Simulation summary

r2SCAN predicts that TiBaOF₄ (space group Pbcm, orthorhombic) has a mean onsite force constant of the barium atoms of 85 N/m, a mean onsite force constant of the titanium atoms of 450 N/m, a mean onsite force constant of the oxygen atoms of 229 N/m and a mean onsite force constant of the fluorine atoms of 110 N/m.
r2SCAN predicts that tetragonal TiSc<sub>4</sub>N<sub>5</sub> (space group I4/mmm) has a mean onsite force constant of the scandium atoms of 253 N/m, a mean onsite force constant of the titanium atoms of 171 N/m and a mean onsite force constant of the nitrogen atoms of 206 N/m.
r2SCAN predicts that tetragonal K<sub>2</sub>Cs<sub>2</sub>TeO<sub>5</sub> (space group P4<sub>2</sub>/mnm) has a mean onsite force constant of the cesium atoms of 36 N/m, a mean onsite force constant of the potassium atoms of 55 N/m, a mean onsite force constant of the tellurium atoms of 731 N/m and a mean onsite force constant of the oxygen atoms of 172 N/m.
r²SCAN+rVV10 predicts that orthorhombic Al<sub>2</sub>BaSe<sub>4</sub> (space group Cccm) has a mean onsite force constant of the barium atoms of 61 N/m, a mean onsite force constant of the aluminum atoms of 178 N/m and a mean onsite force constant of the selenium atoms of 122 N/m.
r²SCAN+U gives orthorhombic MnRb<sub>2</sub>O<sub>3</sub> (space group Cmcm) a mean onsite force constant of the rubidium atoms of 49 N/m, a mean onsite force constant of the manganese atoms of 450 N/m and a mean onsite force constant of the oxygen atoms of 172 N/m.
r²SCAN+rVV10 gives Ba2SnSe2S2 (space group P21/m) a mean onsite force constant of the barium atoms of 59 N/m, a mean onsite force constant of the tin atoms of 242 N/m, a mean onsite force constant of the selenium atoms of 82 N/m and a mean onsite force constant of the sulfur atoms of 109 N/m.
r²SCAN+rVV10 gives BaMnSe2 (space group P21/c) a mean onsite force constant of the barium atoms of 72 N/m, a mean onsite force constant of the manganese atoms of 98 N/m and a mean onsite force constant of the selenium atoms of 88 N/m.
r²SCAN+U predicts that Mn3CrO6 (space group R-3) has a mean onsite force constant of the manganese atoms of 268 N/m, a mean onsite force constant of the chromium atoms of 362 N/m and a mean onsite force constant of the oxygen atoms of 203 N/m.
r²SCAN+rVV10 gives monoclinic GaZnAgSe<sub>3</sub> (space group Cm) a mean onsite force constant of the silver atoms of 55 N/m, a mean onsite force constant of the zinc atoms of 100 N/m, a mean onsite force constant of the gallium atoms of 151 N/m and a mean onsite force constant of the selenium atoms of 139 N/m.
r²SCAN+U+rVV10 predicts that hexagonal V<sub>2</sub>Rb<sub>3</sub>Br<sub>9</sub> (space group P6<sub>3</sub>/mmc) has a mean onsite force constant of the rubidium atoms of 17 N/m, a mean onsite force constant of the vanadium atoms of 166 N/m and a mean onsite force constant of the bromine atoms of 64 N/m.
r²SCAN+rVV10 predicts that tetragonal ordered Ga<sub>0.5</sub>Al<sub>0.5</sub>Sb (space group I-42d) has a mean onsite force constant of the gallium atoms of 128 N/m, a mean onsite force constant of the aluminum atoms of 135 N/m and a mean onsite force constant of the antimony atoms of 151 N/m.
r2SCAN predicts that luzonite Ga3AlAs4 (space group P-43m) has a mean onsite force constant of the gallium atoms of 151 N/m, a mean onsite force constant of the aluminum atoms of 165 N/m and a mean onsite force constant of the arsenic atoms of 180 N/m.
r2SCAN predicts that tetragonal CoLiAs (space group P4/nmm) has a mean onsite force constant of the lithium atoms of 37 N/m, a mean onsite force constant of the cobalt atoms of 169 N/m and a mean onsite force constant of the arsenic atoms of 159 N/m.
r²SCAN+rVV10 predicts that UBr2Cl2 (space group C2/m) has a mean onsite force constant of the uranium atoms of 214 N/m, a mean onsite force constant of the bromine atoms of 66 N/m and a mean onsite force constant of the chlorine atoms of 76 N/m.
r2SCAN gives cotunnite-type calcium dihydride a mean onsite force constant of the calcium atoms of 109 N/m and a mean onsite force constant of the hydrogen atoms of 48 N/m.
r2SCAN gives orthorhombic Ga<sub>3</sub>In<sub>2</sub>P<sub>3</sub>S<sub>3</sub> (space group Pmm2) a mean onsite force constant of the indium atoms of 159 N/m, a mean onsite force constant of the gallium atoms of 170 N/m, a mean onsite force constant of the phosphorus atoms of 197 N/m and a mean onsite force constant of the sulfur atoms of 132 N/m.
r2SCAN predicts that betaII-trilithium vanadate has a mean onsite force constant of the lithium atoms of 73 N/m, a mean onsite force constant of the vanadium atoms of 824 N/m and a mean onsite force constant of the oxygen atoms of 246 N/m.
r²SCAN+rVV10 gives Ba4TiSb4 (space group P42/nmc) a mean onsite force constant of the barium atoms of 50 N/m, a mean onsite force constant of the titanium atoms of 165 N/m and a mean onsite force constant of the antimony atoms of 76 N/m.
r²SCAN+U+rVV10 gives Rb2WBr6 (space group C2/m) a mean onsite force constant of the rubidium atoms of 16 N/m, a mean onsite force constant of the tungsten atoms of 249 N/m and a mean onsite force constant of the bromine atoms of 68 N/m.
r2SCAN gives anosovite-type tritantalum pentanitride a mean onsite force constant of the tantalum atoms of 384 N/m and a mean onsite force constant of the nitrogen atoms of 280 N/m.
r2SCAN predicts that orthorhombic CrCuGeS<sub>4</sub> (space group Imma) has a mean onsite force constant of the copper atoms of 76 N/m, a mean onsite force constant of the chromium atoms of 205 N/m, a mean onsite force constant of the germanium atoms of 144 N/m and a mean onsite force constant of the sulfur atoms of 157 N/m.
r²SCAN+rVV10 predicts that orthorhombic potassium triiodomercurate(II) (space group Pna2<sub>1</sub>) has a mean onsite force constant of the potassium atoms of 22 N/m, a mean onsite force constant of the mercury atoms of 73 N/m and a mean onsite force constant of the iodine atoms of 49 N/m.
r²SCAN+U predicts that FeNiMg₃₀O₃₂ (space group P4/mmm, tetragonal) has a mean onsite force constant of the magnesium atoms of 192 N/m, a mean onsite force constant of the nickel atoms of 207 N/m, a mean onsite force constant of the iron atoms of 199 N/m and a mean onsite force constant of the oxygen atoms of 199 N/m.
r²SCAN+rVV10 gives orthorhombic AlScBa<sub>2</sub>Se<sub>5</sub> (space group Cmc2<sub>1</sub>) a mean onsite force constant of the barium atoms of 75 N/m, a mean onsite force constant of the scandium atoms of 112 N/m, a mean onsite force constant of the aluminum atoms of 159 N/m and a mean onsite force constant of the selenium atoms of 98 N/m.
r²SCAN+rVV10 predicts that orthorhombic GaInBa<sub>2</sub>Se<sub>5</sub> (space group Cmc2<sub>1</sub>) has a mean onsite force constant of the barium atoms of 74 N/m, a mean onsite force constant of the indium atoms of 99 N/m, a mean onsite force constant of the gallium atoms of 140 N/m and a mean onsite force constant of the selenium atoms of 92 N/m.
r²SCAN+rVV10 predicts that HgSbP (space group P3m1) has a mean onsite force constant of the mercury atoms of 38 N/m, a mean onsite force constant of the antimony atoms of 96 N/m and a mean onsite force constant of the phosphorus atoms of 86 N/m.
r2SCAN gives monoclinic CrAlGa<sub>2</sub>S<sub>6</sub> (space group C2/c) a mean onsite force constant of the gallium atoms of 181 N/m, a mean onsite force constant of the aluminum atoms of 132 N/m, a mean onsite force constant of the chromium atoms of 188 N/m and a mean onsite force constant of the sulfur atoms of 156 N/m.
r2SCAN gives ScAu2In (space group Fm-3m) a mean onsite force constant of the scandium atoms of 92 N/m, a mean onsite force constant of the gold atoms of 54 N/m and a mean onsite force constant of the indium atoms of 91 N/m.
r²SCAN+rVV10 gives orthorhombic Hg<sub>3</sub>Cs<sub>2</sub>Se<sub>4</sub> (space group Ibam) a mean onsite force constant of the cesium atoms of 25 N/m, a mean onsite force constant of the mercury atoms of 93 N/m and a mean onsite force constant of the selenium atoms of 90 N/m.
r²SCAN+rVV10 predicts that orthorhombic bismuthyl nitrate (space group Pcca) has a mean onsite force constant of the bismuth atoms of 168 N/m, a mean onsite force constant of the nitrogen atoms of 897 N/m and a mean onsite force constant of the oxygen atoms of 309 N/m.
r2SCAN predicts that BaMg4Si3 (space group P4/mmm) has a mean onsite force constant of the barium atoms of 72 N/m, a mean onsite force constant of the magnesium atoms of 73 N/m and a mean onsite force constant of the silicon atoms of 105 N/m.
r2SCAN gives orthorhombic Mg<sub>2</sub>BN<sub>2</sub>Cl (space group Pbca) a mean onsite force constant of the magnesium atoms of 137 N/m, a mean onsite force constant of the boron atoms of 613 N/m, a mean onsite force constant of the nitrogen atoms of 418 N/m and a mean onsite force constant of the chlorine atoms of 57 N/m.